Computed values

- ZnSe2O5 (C2/c): r²SCAN static dielectric constant 10.3
- La2Zr2O7 (C2/m), electrons: r2SCAN with spin–orbit coupling Seebeck coefficient at 300 K (doping 1e+18 per cm³) -416 μV/K, Seebeck coefficient at 300 K (doping 1e+19 per cm³) -224 μV/K, Seebeck coefficient at 300 K (doping 1e+20 per cm³) -74 μV/K
- wurtzite InSb (P6_3mc), electrons as charge carriers: r2SCAN with spin–orbit coupling (remark: The undoped crystal's own electrons and holes change the coefficient by 10 μV/K or more up to 10¹⁸ per cm³ at 600 K and up to 10¹⁹ at 900 K, and the second set's often at heavier doping and lower temperature too. Those values hang on the gap, and on giving electrons and holes the same relaxation time. r2SCAN can close a real gap. HSE06 gives these bands a gap of 0.12 eV) Seebeck coefficient at 900 K (doping 1e+18 per cm³) -111 μV/K, Seebeck coefficient at 900 K (doping 1e+19 per cm³) -146 μV/K
- tetragonal Ta9NbO25 (I-4): r²SCAN mean longitudinal polar phonon 75 meV
- orthorhombic Ca2BN2F (Pnma), T = 600 K: r²SCAN frequency below which heat is carried in 100 nm grains (50%) 99 cm-1, frequency below which heat is carried in 100 nm grains (90%) 205 cm-1
- cubic SrMg (Pm-3m): r²SCAN highest mode slope 11.6 cm-1/GPa, highest mode Gruneisen parameter 1.39, least Gruneisen parameter of modes from 50 cm-1 1.39, bulk modulus 21 GPa
- AgMg2GaSe4 (I-42m): r2SCAN+rVV10 isochoric specific heat at 298 K 0.344 J/(g K)
- monoclinic ZnC2O4N4H6 (Pc): r2SCAN+rVV10 mean phonon frequency (Zn) 173 cm-1, mean phonon frequency (C) 1007 cm-1, mean phonon frequency (O) 506 cm-1, mean phonon frequency (N) 706 cm-1, mean phonon frequency (H) 1791 cm-1